B1 CaSe was studied in r²SCAN, where its polycrystalline Poisson's ratio ν (Hill average) equals 0.218, its longitudinal acoustic velocity (polycrystalline average) equals 5.161 km/s, its vt (polycrystal) equals 3.097 km/s and its Debye temperature derived from elastic moduli equals 343.3 K.
GaZnYMg (space group F-43m, cubic) (at the lattice parameters of MgYAuGa) was studied in PBEsol, where its calculated band gap equals 0.0 eV.
PbHgCs2Cl6 (space group Fm-3m, cubic) was studied in PET-MAD-S 1.6 (machine-learned potential) (remark: without LO-TO splitting), where its highest-frequency Γ mode without LO–TO splitting equals 276 cm-1.
Within PBEsol, B3AlP2Sb2 (space group P3m1, trigonal) is found to have a single-crystal elastic constant C44 of 60.36 GPa, a polycrystalline Poisson's ratio ν (Hill average) of 0.225, an empirically predicted hardness HV of 10.79 GPa, a longitudinal acoustic velocity (polycrystalline average) of 6.696 km/s, a vt (polycrystal) of 3.987 km/s and a Debye temperature derived from elastic moduli of 512.5 K.
Within PBEsol, Ti5ZrO3 (space group P31m, trigonal) is found to have an atomic volume of 13 Å³ per atom.
Within r2SCAN+D3(BJ)-ATM, AlGaP2O8 (space group C2) is found to have an atomic volume of 14 Å³ per atom.
Within r²SCAN, WMo (space group C2/m) is found to have a D_calc of 14.72 g cm⁻³, a mean nearest-neighbour distance of 2.731 Å, an a-axis lattice constant of 9.480 Å, a length of lattice vector b of 4.469 Å, a c of 5.472 Å and an angle β between the conventional lattice vectors a and c of 125.2 degrees.
Zr3HfN4 (space group Pm-3m, cubic) was studied in r2SCAN+D3(BJ), where its atomic volume equals 12 Å³ per atom.